Q: What does GW (G0W0 from PBE) give for Mg2ZnO3 (No. 164) (under uniaxial strain of -3.6% in the [0001] direction, other dimensions fixed)?
A: The calculated band gap E_g is 5.1 eV.